Computed values

## V3Ta2Ge(11-20) surface in P63/mmc
r2SCAN results
work function: 3.75 eV

## Pm4HgS2 in P63/mmc, (0001) surface
r2SCAN+rVV10 results
work function: 3.42 eV

## HfTlTe2(10-12) surface in P-3m1
r2SCAN results
work function: 3.74 eV

## Tl3Th2(310) surface in P4/m
r2SCAN results
work function: 3.40 eV

## Ti3Si(130) surface in P42/n
PBEsol results
work function: 3.94 eV

## MgHf5N6 in C2/m, (10-1) surface
r2SCAN results
work function: 1.83 eV

## Hf5BSb3(11-20) surface in P63/mcm
r2SCAN results
work function: 4.24 eV

## SnAlNb6(201) surface in Pm-3
r2SCAN results
work function: 4.00 eV

## Mn6Co5Ge in Cmmm, (132) surface
r2SCAN results
work function: 4.36 eV

## Ag3SnTe3 in R-3, (01-12) surface
r2SCAN results
work function: 5.06 eV

## MoNb3(211) surface in Fm-3m
r2SCAN results
work function: 3.80 eV

## In4LaCa3(01-18) surface in R-3m
r2SCAN+rVV10 results
work function: 3.17 eV

## Mn2WB4(114) surface in Immm
r2SCAN results
work function: 4.40 eV

## Rh2ZrSi in Pnma, (121) surface
r2SCAN results
work function: 4.25 eV

## Cr2PrSi2C(113) surface in P4/mmm
r2SCAN results
work function: 4.02 eV

## NbHf4N5(001) surface in I4/m
r2SCAN results
work function: 2.29 eV

## Nb2Te in C2/m, (001) surface
r2SCAN results
work function: 3.66 eV

## Zn2Pd3Sr(21-31) surface in P6/mmm
r2SCAN results
work function: 3.68 eV

## epsilon-Ag3Sn in Pmmn, (010) surface
r2SCAN results
work function: 4.26 eV

## L12 GaFe3(111) surface
r2SCAN results
work function: 4.74 eV

## In3ZrMg2(001) surface in P4/mmm
r2SCAN results
work function: 4.19 eV

## Ga3CuMg3(001) surface in C2/m
r2SCAN results
work function: 4.04 eV

## Ga7Cu2Ru(111) surface in P4/mnc
r2SCAN results
work function: 4.28 eV

## Pb3BaLi2(20-21) surface in P6/mmm
r2SCAN results
work function: 3.22 eV

## InV5C2(011) surface in Immm
r2SCAN results
work function: 3.92 eV

## Cd3Ni2Ho2(061) surface in Cmmm, NSP calculation
r2SCAN results
work function: 3.64 eV

## VAg6F12(21-31) surface in R-3
r2SCAN results
work function: 6.29 eV

## NbTa3B(151) surface in Cmcm
r2SCAN+rVV10 results
work function: 4.05 eV

## Zn2MgBa(001) surface in Pnma
r2SCAN results
work function: 2.65 eV

## MgAg3Al in P21/c, (101) surface
r2SCAN results
work function: 4.36 eV

## CoPt3Bi8 in P2/m, (110) surface, no spin
r2SCAN+rVV10 results
work function: 4.56 eV

## HoIrSi2 in Cmcm, (101) surface
r2SCAN results
work function: 4.36 eV